DFT results

Task: estimate the harmonic transition-state theory on r2SCAN+rVV10//rev-vdW-DF2 result for the reaction Al(CH3)F2* → AlF2* + CH3* on Mo(321) (remark: the same calculation in rev-vdW-DF2 missed its lab check on barriers).
Answer: log10 of the forward rate constant in s⁻¹ (200 °C) 11.9, log10 of the forward rate constant in s⁻¹ (300 °C) 12.0, log10 of the forward rate constant in s⁻¹ (400 °C) 12.1, log10 of the backward rate constant in s⁻¹ (300 °C, per site at unit coverages) 6.6 and log10 of the reaction probability per collision from the gas (300 °C) 0.0

Q: What does harmonic transition-state theory on r2SCAN+rVV10//rev-vdW-DF2 give for the reaction CO* → C* + O* on Al-terminated γ-TiAl(110) (remark: the same calculation in rev-vdW-DF2 missed its lab check on barriers; the slab's lower magnetic state isn't used)?
A: The log10 of the forward rate constant in s⁻¹ (200 °C) is 9.0, the log10 of the forward rate constant in s⁻¹ (300 °C) is 9.6, the log10 of the forward rate constant in s⁻¹ (400 °C) is 10.1, the log10 of the backward rate constant in s⁻¹ (300 °C, per site at unit coverages) is -8.7 and the log10 of the reaction probability per collision from the gas (300 °C) is 0.0.

Task: estimate the harmonic transition-state theory on RPBE//rev-vdW-DF2 result for ring opening of adsorbed cyclo[C(CHC)CHCHCHCH] to CHCHCHCHCCHC* on Ru(10-11).
Answer: log10 of the forward rate constant in s⁻¹ (200 °C) 4.0, log10 of the forward rate constant in s⁻¹ (300 °C) 5.5, log10 of the forward rate constant in s⁻¹ (400 °C) 6.6 and log10 of the backward rate constant in s⁻¹ (300 °C) 7.0

Task: estimate the harmonic transition-state theory on RPBE//rev-vdW-DF2 result for the reaction AlH(CH3)F* → Al(CH3)F* + H* on Al/Ir-terminated IrAl(110) (remark: a bond is so stretched that an adsorbate may be little more than its pieces; no saddle was found on the path).
Answer: log10 of the forward rate constant in s⁻¹ (200 °C) 11.6, log10 of the forward rate constant in s⁻¹ (300 °C) 12.0 and log10 of the forward rate constant in s⁻¹ (400 °C) 12.3

Q: What does harmonic transition-state theory on RPBE//rev-vdW-DF2 give for the reaction cyclo[CH(SiCl2)CHCHCHCH]* → (Cp)* + SiCl2* on Sc/Si-terminated ScSi(010) (axes c < a < b) (remark: the program warned about an electronic state; the saddle is mainly another motion than the bond's breaking; further bonds break past the saddle)?
A: The log10 of the forward rate constant in s⁻¹ (200 °C) is 7.9, the log10 of the forward rate constant in s⁻¹ (300 °C) is 8.7 and the log10 of the forward rate constant in s⁻¹ (400 °C) is 9.2.

Q: What does harmonic transition-state theory on r2SCAN+rVV10//rev-vdW-DF2 give for SiHI_ads → SiI_ads + H_ads on silicon-terminated TiSi₂(111) with the C54 structure (remark: the same calculation in rev-vdW-DF2 missed its lab check on barriers)?
A: The log10 of the forward rate constant in s⁻¹ (200 °C) is 7.9, the log10 of the forward rate constant in s⁻¹ (300 °C) is 8.8, the log10 of the forward rate constant in s⁻¹ (400 °C) is 9.4 and the log10 of the backward rate constant in s⁻¹ (300 °C, per site at unit coverages) is 9.5.

Task: estimate the harmonic transition-state theory on r2SCAN+rVV10//rev-vdW-DF2 result for the reaction CoCp(CO)2* + O* → CoCp(CO)* + CO2* on Co(0001) (remark: the same calculation in rev-vdW-DF2 missed its lab check on barriers; its magnetic state may differ from rev-vdW-DF2's; only an estimate, as no saddle converged).
Answer: log10 of the forward rate constant in s⁻¹ (200 °C, per site at unit coverages) 4.7, log10 of the forward rate constant in s⁻¹ (300 °C, per site at unit coverages) 6.2, log10 of the forward rate constant in s⁻¹ (400 °C, per site at unit coverages) 7.3 and log10 of the backward rate constant in s⁻¹ (300 °C, per site at unit coverages) 11.5

Task: estimate the harmonic transition-state theory on rev-vdW-DF2 result for the decomposition of HCHO* into CH₂* and O* over Ni/Si-terminated NiSi(010) (lattice constants ordered b < a < c) (remark: this method missed its lab check on barriers).
Answer: log10 of the forward rate constant in s⁻¹ (200 °C) -0.5, log10 of the forward rate constant in s⁻¹ (300 °C) 1.9, log10 of the forward rate constant in s⁻¹ (400 °C) 3.5, log10 of the backward rate constant in s⁻¹ (300 °C, per site at unit coverages) -7.1 and log10 of the reaction probability per collision from the gas (300 °C) 0.0

Q: What does harmonic transition-state theory on r2SCAN+rVV10//rev-vdW-DF2 give for *SiClI₂ → *SiI₂ + *Cl on t-MoSi₂(112) (tetragonal phase, Si-terminated) (remark: the same calculation in rev-vdW-DF2 missed its lab check on barriers; the saddle is mainly another motion than the bond's breaking)?
A: The log10 of the forward rate constant in s⁻¹ (200 °C) is 9.8, the log10 of the forward rate constant in s⁻¹ (300 °C) is 10.2 and the log10 of the forward rate constant in s⁻¹ (400 °C) is 10.5.

Task: estimate the harmonic transition-state theory on optB88-vdW//rev-vdW-DF2 result for CH₂NH* dissociation into CH₂* and NH* on Rh(111) (remark: the same calculation in rev-vdW-DF2 missed its lab check on barriers).
Answer: log10 of the forward rate constant in s⁻¹ (200 °C) 0.2, log10 of the forward rate constant in s⁻¹ (300 °C) 2.6, log10 of the forward rate constant in s⁻¹ (400 °C) 4.3, log10 of the backward rate constant in s⁻¹ (300 °C, per site at unit coverages) -0.4 and log10 of the reaction probability per collision from the gas (300 °C) -1.2

Q: What does harmonic transition-state theory on r2SCAN+rVV10//rev-vdW-DF2 give for the reaction NH* → H* + N* on Si-terminated ZrSi2(021) (axes c < a < b) (remark: the same calculation in rev-vdW-DF2 missed its lab check on barriers)?
A: The log10 of the forward rate constant in s⁻¹ (200 °C) is -1.6, the log10 of the forward rate constant in s⁻¹ (300 °C) is 1.0, the log10 of the forward rate constant in s⁻¹ (400 °C) is 2.9 and the log10 of the backward rate constant in s⁻¹ (300 °C, per site at unit coverages) is 0.3.

Q: What does harmonic transition-state theory on r2SCAN+rVV10//rev-vdW-DF2 give for SiCl₃CH₃(ads) → SiCl₂CH₃(ads) + Cl(ads) on the W(110) surface (remark: the same calculation in rev-vdW-DF2 missed its lab check on barriers)?
A: The log10 of the forward rate constant in s⁻¹ (200 °C) is 10.6, the log10 of the forward rate constant in s⁻¹ (300 °C) is 10.9, the log10 of the forward rate constant in s⁻¹ (400 °C) is 11.1, the log10 of the backward rate constant in s⁻¹ (300 °C, per site at unit coverages) is -11.5 and the log10 of the reaction probability per collision from the gas (300 °C) is 0.0.

Task: estimate the harmonic transition-state theory on rev-vdW-DF2 result for *SiHF → *SiF + *H on t-WSi₂(112) (tetragonal phase, Si-terminated) (remark: this method missed its lab check on barriers; the surface itself rearranges; the barrier may be too low, as DFT didn't follow the whole path).
Answer: log10 of the forward rate constant in s⁻¹ (200 °C) 6.3, log10 of the forward rate constant in s⁻¹ (300 °C) 7.4, log10 of the forward rate constant in s⁻¹ (400 °C) 8.2 and log10 of the backward rate constant in s⁻¹ (300 °C, per site at unit coverages) 6.4

Task: estimate the harmonic transition-state theory on rev-vdW-DF2 result for cleavage of hydrogen from surface-bound SiH₂F₂, with SiHF₂ and H both staying adsorbed, on NbSi₂(10-12) terminated by silicon (remark: this method missed its lab check on barriers).
Answer: log10 of the forward rate constant in s⁻¹ (200 °C) 12.9, log10 of the forward rate constant in s⁻¹ (300 °C) 13.0, log10 of the forward rate constant in s⁻¹ (400 °C) 13.0, log10 of the backward rate constant in s⁻¹ (300 °C, per site at unit coverages) 9.9 and log10 of the reaction probability per collision from the gas (300 °C) 0.0

Task: estimate the harmonic transition-state theory on RPBE//rev-vdW-DF2 result for the elementary step Al(CH₃)₂Cl₂(ads) + Cu(ads) → Al(CH₃)Cl₂(ads) + Cu(CH₃)(ads) on θ-CuAl₂(001) with Al termination (remark: the surface itself rearranges).
Answer: log10 of the forward rate constant in s⁻¹ (200 °C, per site at unit coverages) 4.2, log10 of the forward rate constant in s⁻¹ (300 °C, per site at unit coverages) 5.7, log10 of the forward rate constant in s⁻¹ (400 °C, per site at unit coverages) 6.8 and log10 of the backward rate constant in s⁻¹ (300 °C, per site at unit coverages) 1.8

Q: What does harmonic transition-state theory on optB88-vdW//rev-vdW-DF2 give for the surface reaction CCHC_ads → CHC_ads + C_ads over Ir(111) (remark: the same calculation in rev-vdW-DF2 missed its lab check on barriers)?
A: The log10 of the forward rate constant in s⁻¹ (200 °C) is 1.5, the log10 of the forward rate constant in s⁻¹ (300 °C) is 3.7, the log10 of the forward rate constant in s⁻¹ (400 °C) is 5.2 and the log10 of the backward rate constant in s⁻¹ (300 °C, per site at unit coverages) is 3.7.